Calculated properties

According to DFT-PBEsol, a neutral arsenic-on-antimony antisite in Zr₁₀CrSb₄As in C2 (periodic cell with 32 atoms) has a density of states within about 0.4 eV of the Fermi energy of 0.844 states/eV per atom.

According to vdW-DF2, a neutral niobium-on-hafnium antisite in HfZr₃NbN₅ in I4mm (periodic cell with 50 atoms) (remark: doubtful: the cells may differ in a second way, such as a distortion that only some of them made, so their differences needn't come from the stated change) has a density of states within about 0.4 eV of the Fermi energy of 0.342 states/eV per atom.